Computed values

With r2SCAN, we obtain for the (110) surface of Nb5Cu4Si4 [I4/m] a work function Φ of 4.22 eV.